DFT results

Within one-shot HSE06 on r²SCAN+rVV10 orbitals and geometries, a freestanding polar orthorhombic (Pmn2_1) HfO2 (011) slab with 5 cation layers (indexed on a 3.4 × 5.1 × 3.8 Å cell, bare, faces named by its polarization as cut) (remark: not checked against measurements) is found to have a polymorph energy of the bulk from which the slab was cut, measured from the monoclinic (P21/c) bulk of 136.2 meV per cation.
a free-standing (111) film of 4 cation layers cut from polar orthorhombic (Pca21) ZrO2 (polar axis c, bare) was studied in one-shot HSE06 on r²SCAN+rVV10 orbitals and geometries (remark: not checked against measurements), where its polymorph energy of the bulk from which the slab was cut, measured from the monoclinic (P21/c) bulk equals 62.4 meV per cation.
a vacuum-separated Hf0.5Zr0.5O2 (001) slab containing 6 cation planes and constructed from the non-centrosymmetric orthorhombic structure (space group Pca2_1) (polar axis c, Hf and Zr in alternate planes, with 2 HCl taken up on each face per 26 Å² cell, faces named by its polarization as cut) was studied in r²SCAN on r²SCAN+rVV10 geometries (remark: not checked against measurements), where its polymorph energy of the bulk from which the slab was cut, measured from the monoclinic (P21/c) bulk equals 55.3 meV per cation.